PBE0-D3(BJ)//ωB97X-D3(BJ) predicts that dissociative ionization of gaseous TeOCl<sub>2</sub> into TeCl<sub>2</sub> + O⁺ + 2 e⁻ by electron impact (remark: not checked against measurements) has a 0 K thermochemical limit for the reaction of 17.45 eV.
B2GP-PLYP-D3(BJ)//ωB97X-D3(BJ) predicts that the gas-phase dissociative ionization e⁻ + InMe2(SiCl3) → InMe2⁺ + SiCl3 + 2 e⁻ (remark: not checked against measurements) has a 0 K thermochemical limit for the reaction of 8.63 eV.
PBE0-D3(BJ)//ωB97X-D3(BJ) predicts that the gas-phase dissociative electron attachment e⁻ + MoCl2Br3 → MoClBr3⁻ + Cl (remark: not checked against measurements) has a 0 K thermochemical limit for the reaction of -0.94 eV.
B2GP-PLYP-D3(BJ)//ωB97X-D3(BJ) gives the gas-phase dissociative ionization e⁻ + GaMe2(NMe2) → GaMe2⁺ + NMe2 + 2 e⁻ (remark: not checked against measurements) a 0 K thermochemical limit for the reaction of 9.35 eV.
ωB97M-V//ωB97X-D3(BJ) predicts that the gas-phase dissociative ionization e⁻ + Ir(EtCp)(C2H4) → Ir(C2H4) + EtCp⁺ + 2 e⁻ (remark: not checked against measurements; a ground state's spin is unsure) has a 0 K thermochemical limit for the reaction of 11.87 eV.
B2GP-PLYP-D3(BJ)//ωB97X-D3(BJ) predicts that the gas-phase dissociative ionization e⁻ + SiMe(OMe)3 → SiMe(OMe)2⁺ + OCH3 + 2 e⁻ (remark: not checked against measurements) has a 0 K thermochemical limit for the reaction of 11.09 eV.
ωB97M-V//ωB97X-D3(BJ) predicts that the gas-phase DEA reaction AlBr<sub>3</sub>(CO) + e⁻ → AlBr<sub>2</sub>(CO) + Br⁻ (remark: not checked against measurements) has a 0 K thermochemical limit for the reaction of 1.04 eV.
CCSD(T)//ωB97X-D3(BJ) predicts that the gas-phase DEA reaction SnOF<sub>2</sub> + e⁻ → SnOF + F⁻ (remark: not checked against measurements) has a 0 K thermochemical limit for the reaction of 0.53 eV.
B2GP-PLYP-D3(BJ)//ωB97X-D3(BJ) predicts that the gas-phase dissociative ionization e⁻ + IrCl(CO) → IrCl⁺ + CO + 2 e⁻ (remark: not checked against measurements) has a 0 K thermochemical limit for the reaction of 11.82 eV.
CCSD(T)//ωB97X-D3(BJ) predicts that the gas-phase dissociative ionization e⁻ + GeHMe2Cl → GeHMeCl + CH3⁺ + 2 e⁻ (remark: not checked against measurements) has a 0 K thermochemical limit for the reaction of 13.26 eV.
r2SCAN-D4//ωB97X-D3(BJ) gives the gas-phase dissociative ionization e⁻ + GaF2(OH) → GaF(OH)⁺ + F + 2 e⁻ (remark: not checked against measurements) a 0 K thermochemical limit for the reaction of 13.74 eV.
ωB97M-V//ωB97X-D3(BJ) predicts that the gas-phase dissociative electron attachment e⁻ + Al(OiPr)3 → Al(OiPr)2 + OiPr⁻ (remark: not checked against measurements) has a 0 K thermochemical limit for the reaction of 3.36 eV.
ωB97M-V//ωB97X-D3(BJ) gives dissociative ionization of gas-phase IrHCl3 by electron impact to give IrHCl2⁺ + Cl + 2e⁻ (remark: not checked against measurements) a 0 K thermochemical limit for the reaction of 12.10 eV.
r2SCAN-D4//ωB97X-D3(BJ) gives the gas-phase dissociative electron attachment e⁻ + RuEt → Ru⁻ + C2H5 (remark: not checked against measurements; a species has a lower, rearranged form; an atom's spin-orbit lowering may be too small) a 0 K thermochemical limit for the reaction of 1.25 eV.
PBE0-D3(BJ)//ωB97X-D3(BJ) gives the WH⁻ + F dissociation channel of electron attachment to an isolated WHF molecule (remark: not checked against measurements) a 0 K thermochemical limit for the reaction of 4.74 eV.
r2SCAN-D4//ωB97X-D3(BJ) predicts that the gas-phase dissociative ionization e⁻ + SnMe2(tBu) → SnMe(tBu) + CH3⁺ + 2 e⁻ (remark: not checked against measurements) has a 0 K thermochemical limit for the reaction of 11.85 eV.